Computed values

According to harmonic transition-state theory on RPBE//rev-vdW-DF2, the reaction SiBr3Cl* → SiBr2Cl* + Br* on Si-terminated HfSi(210) (axes b < c < a) (remark: the reactant is unbound in this method, so this means little) has a log10 of the forward rate constant in s⁻¹ (200 °C) of 10.3, a log10 of the forward rate constant in s⁻¹ (300 °C) of 10.7 and a log10 of the forward rate constant in s⁻¹ (400 °C) of 11.0.
At the harmonic transition-state theory on optB88-vdW//rev-vdW-DF2 level, Ta(CO)3* → Ta(CO)2* + CO* on TaN(10-11) (ε phase, N-term.) (remark: the same calculation in rev-vdW-DF2 missed its lab check on barriers) shows a log10 of the forward rate constant in s⁻¹ (200 °C) of 8.7, a log10 of the forward rate constant in s⁻¹ (300 °C) of 9.3, a log10 of the forward rate constant in s⁻¹ (400 °C) of 9.7 and a log10 of the backward rate constant in s⁻¹ (300 °C, per site at unit coverages) of 10.0.
At the harmonic transition-state theory on optB88-vdW//rev-vdW-DF2 level, the reaction Al(C2H5)2(Cp)* → Al(C2H5)(Cp)* + C2H5* on Al/Cu-terminated η2-CuAl(001) (axes b < c < a) (remark: the same calculation in rev-vdW-DF2 missed its lab check on barriers; an adsorbate's ring lies on the surface, and has nearly left its metal) shows a log10 of the forward rate constant in s⁻¹ (200 °C) of 11.4, a log10 of the forward rate constant in s⁻¹ (300 °C) of 12.0 and a log10 of the forward rate constant in s⁻¹ (400 °C) of 12.4.
At the harmonic transition-state theory on optB88-vdW//rev-vdW-DF2 level, the reaction Al(EtCp)(CH3)2* → Al(EtCp)(CH3)* + CH3* on Al-terminated Ni2Al3(10-11) (remark: the same calculation in rev-vdW-DF2 missed its lab check on barriers; an adsorbate's ring lies on the surface, and has nearly left its metal; the saddle has no imaginary mode on a rigid slab; the saddle is mainly another motion than the bond's breaking; further bonds break past the saddle) shows a log10 of the forward rate constant in s⁻¹ (200 °C) of 10.2, a log10 of the forward rate constant in s⁻¹ (300 °C) of 10.5, a log10 of the forward rate constant in s⁻¹ (400 °C) of 10.7 and a log10 of the backward rate constant in s⁻¹ (300 °C, per site at unit coverages) of 8.6.
At the harmonic transition-state theory on r²SCAN+rVV10//rev-vdW-DF2 level, the H2O(a) + O(a) → 2 OH(a) step at the NiAl(100) surface terminated by Al atoms (remark: the same calculation in rev-vdW-DF2 missed its lab check on barriers; no saddle, as the path falls straight to the products) shows a log10 of the forward rate constant in s⁻¹ (200 °C, per site at unit coverages) of 12.6, a log10 of the forward rate constant in s⁻¹ (300 °C, per site at unit coverages) of 12.6, a log10 of the forward rate constant in s⁻¹ (400 °C, per site at unit coverages) of 12.7 and a log10 of the backward rate constant in s⁻¹ (300 °C, per site at unit coverages) of 2.8.
At the harmonic transition-state theory on RPBE//rev-vdW-DF2 level, (CH3)3CNH2* → CH3C(CH2)(CH3)NH2* + H* on Ir(111) already carrying 7.8 × 10¹⁴ NH/cm² (A = 1.03 nm²) (remark: the layer has a lower arrangement that the search missed; the barrier may be too high, as the path starts above the reactants' lowest state; the layer rearranges into a higher form than its reference, and a lower one may exist; may be too fast, as any rise to the separated fragments isn't counted) shows a log10 of the forward rate constant in s⁻¹ (200 °C) of -11.2, a log10 of the forward rate constant in s⁻¹ (300 °C) of -7.2, a log10 of the forward rate constant in s⁻¹ (400 °C) of -4.3 and a log10 of the reaction probability per collision from the gas (300 °C, if the layer doesn't block it) of -24.8.
At the harmonic transition-state theory on optB88-vdW//rev-vdW-DF2 level, the conversion of one adsorbed N2H4 to 2 adsorbed NH2 species on the molybdenum (110) surface precovered by (CH3)3CN at an areal density of 2.9 per nm² (A = 1.75 nm²) (remark: the same calculation in rev-vdW-DF2 missed its lab check on clean surfaces' barriers) shows a log10 of the forward rate constant in s⁻¹ (200 °C) of 10.7, a log10 of the forward rate constant in s⁻¹ (300 °C) of 11.1, a log10 of the forward rate constant in s⁻¹ (400 °C) of 11.5 and a log10 of the backward rate constant in s⁻¹ (300 °C, per site at unit coverages) of -15.4.
According to harmonic transition-state theory on rev-vdW-DF2, the reaction Cu(acac)2* → Cu(acac)* + acac* on Al-terminated θ-CuAl2(001) (acac: acetylacetonate) (remark: this method missed its lab check on barriers; the surface itself rearranges; the saddle has no imaginary mode on a rigid slab; it probably has a faster way to split; an earlier saddle may be higher) has a log10 of the forward rate constant in s⁻¹ (200 °C) of 8.3, a log10 of the forward rate constant in s⁻¹ (300 °C) of 9.1 and a log10 of the forward rate constant in s⁻¹ (400 °C) of 9.7.
At the harmonic transition-state theory on r²SCAN+rVV10//rev-vdW-DF2 level, RuO(chd)* → Ru(chd)* + O* on the Ru(0001) surface (chd: 1,3-cyclohexadiene) (remark: the same calculation in rev-vdW-DF2 missed its lab check on barriers; an adsorbate's ring lies on the surface, and has nearly left its metal; the barrier may be far too high, as the path may not begin at the reactant's lowest pose) shows a log10 of the forward rate constant in s⁻¹ (200 °C) of 6.9, a log10 of the forward rate constant in s⁻¹ (300 °C) of 8.1 and a log10 of the forward rate constant in s⁻¹ (400 °C) of 8.9.
At the harmonic transition-state theory on r²SCAN+rVV10//rev-vdW-DF2 level, the reaction SiH2I2* → SiH2I* + I* on Si-terminated C54-TiSi2(111) precovered with 5.9 I per nm² (1.36 nm² cell) (remark: the same calculation in rev-vdW-DF2 missed its lab check on clean surfaces' barriers; the layer has a lower arrangement that the search missed; the surface itself rearranges) shows a log10 of the forward rate constant in s⁻¹ (200 °C) of -3.9, a log10 of the forward rate constant in s⁻¹ (300 °C) of -1.2, a log10 of the forward rate constant in s⁻¹ (400 °C) of 0.8 and a log10 of the reaction probability per collision from the gas (300 °C, if the layer doesn't block it) of -14.0.
At the harmonic transition-state theory on optB88-vdW//rev-vdW-DF2 level, the surface reaction N(CH3)2_ads → CH3NCH2_ads + H_ads on Ti5Si3(0001), Si/Ti termination (remark: the same calculation in rev-vdW-DF2 missed its lab check on barriers; the program warned about an electronic state; the saddle has no imaginary mode on a rigid slab; the saddle is mainly another motion than the bond's breaking) shows a log10 of the forward rate constant in s⁻¹ (200 °C) of 5.6, a log10 of the forward rate constant in s⁻¹ (300 °C) of 6.8, a log10 of the forward rate constant in s⁻¹ (400 °C) of 7.7 and a log10 of the backward rate constant in s⁻¹ (300 °C, per site at unit coverages) of -5.0.
At the harmonic transition-state theory on optB88-vdW//rev-vdW-DF2 level, the reaction CH3C(O)CC(CH3)O* → CH3CCC(CH3)O* + O* on Al/Rh-terminated RhAl(110) precovered with 5.9 O per nm² (1.01 nm² cell) (remark: the same calculation in rev-vdW-DF2 missed its lab check on clean surfaces' barriers; the surface itself rearranges) shows a log10 of the forward rate constant in s⁻¹ (200 °C) of 5.9, a log10 of the forward rate constant in s⁻¹ (300 °C) of 7.0, a log10 of the forward rate constant in s⁻¹ (400 °C) of 7.8 and a log10 of the backward rate constant in s⁻¹ (300 °C, per site at unit coverages) of 2.6.
According to harmonic transition-state theory on rev-vdW-DF2, the reaction Ni(EtCp)2* → Ni(EtCp)* + (EtCp)* on Ni/Si-terminated NiSi(111) precovered with 2.6 N(CH3)2 per nm² (A = 1.54 nm²) (remark: this method missed its lab check on clean surfaces' barriers; a lower path may have been missed; only an estimate, as no saddle converged; may be too fast, as any rise to the separated fragments isn't counted) has a log10 of the forward rate constant in s⁻¹ (200 °C) of -2.3, a log10 of the forward rate constant in s⁻¹ (300 °C) of 0.4 and a log10 of the forward rate constant in s⁻¹ (400 °C) of 2.2.
According to harmonic transition-state theory on rev-vdW-DF2, the reaction Mo((CH3)3CN)2(N(CH3)2)2* → Mo((CH3)3CN)2(CH3NCH2)(N(CH3)2)* + H* on Si-terminated Mo3Si(110) (remark: this method missed its lab check on barriers) has a log10 of the forward rate constant in s⁻¹ (200 °C) of 4.3, a log10 of the forward rate constant in s⁻¹ (300 °C) of 5.8 and a log10 of the forward rate constant in s⁻¹ (400 °C) of 6.9.
At the harmonic transition-state theory on r²SCAN+rVV10//rev-vdW-DF2 level, the reaction Mo(CH3NCH2)(N(CH3)2)3* → Mo(N(CH3)2)3* + CH3NCH2* on Mo/Si-terminated tetragonal MoSi2(110) (remark: the same calculation in rev-vdW-DF2 missed its lab check on barriers) shows a log10 of the forward rate constant in s⁻¹ (200 °C) of 2.9, a log10 of the forward rate constant in s⁻¹ (300 °C) of 4.8, a log10 of the forward rate constant in s⁻¹ (400 °C) of 6.1 and a log10 of the backward rate constant in s⁻¹ (300 °C, per site at unit coverages) of -5.4.
At the harmonic transition-state theory on rev-vdW-DF2 level, the reaction CH3CH2CH2* → CH3CH2CH* + H* on Si-terminated Mo5Si3(110) (remark: this method missed its lab check on barriers; the barrier may be too low, as DFT didn't follow the whole path) shows a log10 of the forward rate constant in s⁻¹ (200 °C) of 6.0, a log10 of the forward rate constant in s⁻¹ (300 °C) of 7.2, a log10 of the forward rate constant in s⁻¹ (400 °C) of 8.1 and a log10 of the backward rate constant in s⁻¹ (300 °C, per site at unit coverages) of 6.0.